1. the reaction CH2C(O)CHC(CH2)O* → CH2C(O)CHC(CH)O* + H* on Ru(0001) precovered with 3.9 CO per nm², 1.02 nm² cell: RPBE//rev-vdW-DF2 energy barrier for the surface reaction from the adsorbed initial state 0.95 eV, reverse Ea relative to isolated adsorbed products 0.72 eV, change in transition-state energy from the clean surface, with both energies relative to the gas 0.72 eV
2. reaction Mo(N(CH3)2)3* → Mo(N(CH3)2)2* + N(CH3)2* on Mo(110): rev-vdW-DF2 (remark: this method missed its lab check) energy barrier for the surface reaction from the adsorbed initial state 0.54 eV